compound, space group, case, functional, remark, result
θ-Ni2Si, P63/mmc, -, revTPSS, -, DOS near E_F (about ±0.2 eV) 0.570 states/eV per atom
CoCuAl5, Cm, -, LDA, -, DOS near E_F (about ±0.2 eV) 0.444 states/eV per atom
ZrMoS5, Pm, at 6 GPa, r²SCAN, doubtful, DOS near E_F (about ±0.2 eV) 0.105 states/eV per atom
IrNi3GeSi3, Pm, -, GGA-PBEsol, -, DOS near E_F (about ±0.2 eV) 0.271 states/eV per atom
GeSi, "I-4m2, tetragonal", -, r²SCAN, -, DOS near E_F (about ±0.2 eV) 0.339 states/eV per atom; mean Fermi velocity ⟨v_F⟩ 13.87 10⁵ m/s
hexagonal tricobalt nitride, -, -, GGA-PBEsol, -, DOS near E_F (about ±0.2 eV) 1.212 states/eV per atom; spin polarization P close to the Fermi level -42.86 %; largest atomic spin magnetic moment 0.834 μB
rock salt vanadium(IV) carbide, -, at a pressure of 3 GPa, GGA-PBEsol, -, DOS near E_F (about ±0.2 eV) 0.543 states/eV per atom; mean Fermi velocity ⟨v_F⟩ 4.808 10⁵ m/s
NbRu2Ti, "P4/mmm, tetragonal", -, GGA-PBEsol, -, DOS near E_F (about ±0.2 eV) 0.902 states/eV per atom; mean Fermi velocity ⟨v_F⟩ 3.408 10⁵ m/s
rock salt scandium monophosphide, -, at a pressure of 16 GPa, rSCAN, -, DOS near E_F (about ±0.2 eV) 0.111 states/eV per atom
C2Co3Mg2Pt3, "P-4m2, tetragonal", -, GGA-PBEsol, -, DOS near E_F (about ±0.2 eV) 0.785 states/eV per atom; spin polarization P close to the Fermi level -12.75 %; largest atomic spin magnetic moment 1.105 μB
IrNiSi2, "Pmc2_1, orthorhombic", -, LDA, -, DOS near E_F (about ±0.2 eV) 0.339 states/eV per atom
WCrO6, P4/mmm, -, GGA-PBE, -, DOS near E_F (about ±0.2 eV) 0.447 states/eV per atom
1T-PtSe2, P-3m1, -1.2% biaxial strain in the (0001) plane, PBE+D3(BJ), -, DOS near E_F (about ±0.2 eV) 0.252 states/eV per atom; E(ε) − E(0) 3.552 meV per atom; average in-plane stress (tensile positive) -2.332 GPa
Pb2BiNbO6, P4/mmm, -, r2SCAN+rVV10, -, DOS near E_F (about ±0.2 eV) 0.209 states/eV per atom
Ge4Pb, "I-4m2, tetragonal", "under biaxial strain of +3.6% in the (001) plane, other dimensions fixed", r²SCAN, -, DOS near E_F (about ±0.2 eV) 0.107 states/eV per atom
NbO6Sr2Zr, "I4/m, tetragonal", ε_biax = -2.4% in the (100) plane, LDA, -, DOS near E_F (about ±0.2 eV) 0.213 states/eV per atom; E(ε) − E(0) 17.11 meV per atom; average in-plane stress (tensile positive) -9.121 GPa
PtSnTe8Zr2, -, two-dimensional crystal, PW91, -, DOS near E_F (about ±0.2 eV) 0.379 states/eV per atom
GeTh2, "I4/mcm, tetragonal", -, WC, -, DOS near E_F (about ±0.2 eV) 0.730 states/eV per atom
Au, Fm-3m, -, PBEsol+SOC, -, DOS near E_F (about ±0.2 eV) 0.310 states/eV per atom; mean Fermi velocity ⟨v_F⟩ 12.59 10⁵ m/s
L12 InPt3, -, -, GGA-PBE, -, DOS near E_F (about ±0.2 eV) 0.794 states/eV per atom; mean Fermi velocity ⟨v_F⟩ 3.772 10⁵ m/s
HfW4C5, R-3m, -, r²SCAN, doubtful, DOS near E_F (about ±0.2 eV) 0.400 states/eV per atom
ZrSnSe4, -, "sheet, +1.6% biaxial strain in its plane", GGA-PBE, -, DOS near E_F (about ±0.2 eV) 0.198 states/eV per atom
IrPtSi2, "P2_1/m, monoclinic", ε_biax = -3.6% in the (001) plane, revPBE, -, DOS near E_F (about ±0.2 eV) 0.133 states/eV per atom
scandium(II) hydride, "Fm-3m, cubic", fixed TiH2 cell, GGA-PBE, -, DOS near E_F (about ±0.2 eV) 0.194 states/eV per atom; mean Fermi velocity ⟨v_F⟩ 6.384 10⁵ m/s; ħω_p (directional average) 5.436 eV; mean ρ_0 × λ over crystal directions 10.83 10⁻¹⁶ Ω m²